NiTi (001) (space group Pnma, No. 62) (10.1-Å-thick slab) was studied in SevenNet-l3i5 (machine-learned potential), where its surface energy equals 1.32 J/m2.
Within DFT-PBEsol, TaMo7W (space group Imm2, No. 44) is found to have a computed band gap of 0.00 eV.
La substituting for Zr (site 2 of 2) in ZrSnS3Se (space group P3m1) (1 in 6) was studied in mBEEF (remark: doubtful: it includes the strain energy of another functional's geometry), where its substitution energy equals 0.53 eV.
The (11-20) surface of La2BiTe (space group R-3m) (6.9 Å film) was studied in DFT-PBEsol, where its work function equals 3.24 eV.